Calculated properties

MgBi3 (Imm2) was studied in r²SCAN+rVV10, where its optical dielectric constant (real part, 633 nm) equals -12 and its imaginary part of the relative permittivity at 633 nm equals 29.